DFT results

HSE06 ΔSCF on r2SCAN+rVV10 geometries predicts that a C atom (in C8H12HfNO2; bonded to H and 2 O) of the adsorbed product of the step O-Hf(C5H5)(NMe2)2* + HCOOH → O-Hf(C5H5)(NMe2)(O2CH)* + HNMe2 (earlier: HfCp(NMe2)3 binds at O-H and loses NMe2 as HNMe2) on α-cristobalite SiO2(101) with 4.9 single silanols per nm² (coverage 0.61 per nm²) (remark: its lab check passed, but had no case like this; the product may have lower forms; less sure, as electrons probably drifted into a level that the hole pulls down) has a C 1s binding energy (referenced to the vacuum level of the adsorbate-free surface, calibrated to one measured line) of 294.70 eV.
PBEsol ΔSCF on r2SCAN+rVV10 geometries predicts that a C atom (bonded to N and 2 C) of intact adsorbed aniline on clean Ru(0001) surface (surface coverage 0.99 nm⁻²) (remark: its lab check passed, but had no case like this) has a binding energy of the C 1s photoemission line (zero at the Fermi level, calibrated using one measured line) of 285.97 eV.